Q: What does r2SCAN+SOC give for a lead dopant on a silicon site (PbSi) in Ir<sub>2</sub>Si (space group #225) (site fraction 1/8)?
A: The electronic density of states near the Fermi level (within about 0.4 eV) is 0.769 states/eV per atom.

Task: estimate the r2SCAN meta-GGA result for Al<sub>3</sub>Cu<sub>12</sub>Li (space group #229).
Answer: electronic density of states near the Fermi level (within about 0.4 eV) 0.285 states/eV per atom and enthalpy of mixing ΔH<sub>mix</sub> from the Pm-3m end members LiCu<sub>3</sub> and AlCu<sub>3</sub> -12.21 meV per atom

Task: estimate the rev-vdW-DF2 result for a neutral magnesium vacancy (VMg) (9-fold site) in Ga<sub>2</sub>Mg<sub>4</sub>N (space group #141) (28-atom supercell).
Answer: electronic density of states near the Fermi level (within about 0.4 eV) 0.261 states/eV per atom

Task: estimate the GGA-PBEsol result for B<sub>2</sub>MoNb (space group #38).
Answer: electronic density of states near the Fermi level (within about 0.4 eV) 0.374 states/eV per atom

Task: estimate the OFR2 result for Pb substituting for Zr in ZrS (space group P4/nmm) (1 in 16).
Answer: electronic density of states near the Fermi level (within about 0.4 eV) 0.559 states/eV per atom

Q: What does vdW-DF3-opt2 give for a neutral Mn vacancy (12-fold site) in TiMn12 (space group C2/m) (26-atom cell)?
A: The electronic density of states near the Fermi level (within about 0.4 eV) is 1.320 states/eV per atom.

Q: What does r2SCAN meta-GGA give for a neutral yttrium vacancy (VY) in AuBi<sub>2</sub>Y (space group #12) (32-atom supercell)?
A: The electronic density of states near the Fermi level (within about 0.4 eV) is 0.445 states/eV per atom.

Q: What does GGA-PBEsol give for an aluminum dopant on a tin site (AlSn) in Ge<sub>4</sub>Sn (space group #12) (site fraction 1/6)?
A: The electronic density of states near the Fermi level (within about 0.4 eV) is 0.106 states/eV per atom.